At the GW (G0W0@r2SCAN) level, AgCd2AlS4 [I-42m] shows a theoretical band-gap energy of 2.7 eV.
According to r2SCAN meta-GGA, orthorhombic LaNi2Sn [Pnma] has a product of resistivity and electron mean free path along the least favourable axis of 50.7 ×10⁻¹⁶ Ω m².
At the r2SCAN+rVV10 level, orthorhombic Ca3InAs3 [Pnma] shows an indium electric field gradient (V_zz) of -1.80 ×10²¹ V/m², an EFG asymmetry (In) of 0.55, a magnitude of the In quadrupole coupling constant of 33.6 MHz and a highest In NQR frequency of 5.46 MHz.
At the r2SCAN+rVV10 level, orthorhombic Hg2TlF [Pmmn] shows a Tl–F nearest-neighbor distance of 2.46 angstrom and a distance between nearest mercury atoms of 3.27 angstrom.
According to r2SCAN+rVV10, monoclinic Y6Sb5Te [C2/m] has a volume-specific absorption cross-section σ_abs/V of a small sphere in H₂O (400–700 nm) of 12 μm²/μm³ and a volume-specific absorption cross-section σ_abs/V of a small sphere in H₂O (700–1350 nm) of 3.7 μm²/μm³.
At the r2SCAN+U level, monoclinic CoW(PO4)2 [P21/m] shows a cobalt electric field gradient (V_zz) of 10.2 ×10²¹ V/m², an EFG asymmetry (Co) of 0.68, a magnitude of the Co quadrupole coupling constant of 104 MHz, a highest Co NQR frequency of 21.2 MHz, a tungsten electric field gradient (V_zz) of 43.6 ×10²¹ V/m² and an EFG asymmetry (W) of 0.75.
At the r2SCAN meta-GGA level, cubic TiCoRhSi [F-43m] shows a volume-specific absorption cross-section σ_abs/V of a small sphere in H₂O (400–700 nm) of 5.7 μm²/μm³ and a volume-specific absorption cross-section σ_abs/V of a small sphere in H₂O (700–1350 nm) of 2.4 μm²/μm³.
According to r2SCAN meta-GGA, Heusler Ir2MnAl [Fm-3m] has an unscreened plasma energy of the conduction electrons of 4.55 eV, an energy of the lowest-lying plasmon of 20.19 eV, a solar absorptance at zero transmittance of 48 %, a luminous transmittance of a 10 nm thick film of 23 % and an average interband ε₂ between 800 and 2500 nm of 19.
At the r2SCAN+U level, tetragonal MnCrGeO6 [P42nm] shows a manganese electric field gradient (V_zz) of 1.43 ×10²¹ V/m², an EFG asymmetry (Mn) of 0.56, a magnitude of the Mn quadrupole coupling constant of 11.4 MHz, a highest Mn NQR frequency of 3.23 MHz, a chromium electric field gradient (V_zz) of -9.50 ×10²¹ V/m² and an EFG asymmetry (Cr) of 0.22.
According to r2SCAN+rVV10, rhombohedral Ba2AgO2Cl [R-3m] has an n-type DOS effective mass of 3.0 m_e, a N_c at 300 K of 1.3e+20 cm^-3, an energy offset of the second conduction band from the first of 1.52 eV, an effective mass of a hole (m*_h) of 6.8 m_e, a density-of-states mass m_d* for holes of 17 m_e and an effective DOS N_v (T = 300 K) of 1.7e+21 cm^-3.
According to r2SCAN meta-GGA, LaMg8Ir4 [I4/mmm] has a Mg–Ir nearest-neighbor distance of 2.71 angstrom and a La–Mg nearest-neighbor distance of 3.06 angstrom.
According to r2SCAN meta-GGA, K2Mg(SeO4)2·6H2O [P21/c] has a number of electrons in occupied 2p states per O atom of 5.0 and an O 2p-band center vs. VBM (occupied states) of -2.27 eV.